- HfO2 in P4_2/nmc, no. 137, substitutional Li on the Hf site (Li_Hf): DD-RSH-CAM (remark: this charge state isn't settled) shortest Li–O separation, defect charge +3 1.79 angstrom, Δr(Li) from the lattice site, q = +3 0.73 angstrom
- HfZrO4 in P21, Li on Hf's site, an ordered alloy: r²SCAN (remark: this charge state isn't settled) shortest Li–O separation, defect charge +2 1.91 angstrom, Δr(Li) from the lattice site, q = +2 0.65 angstrom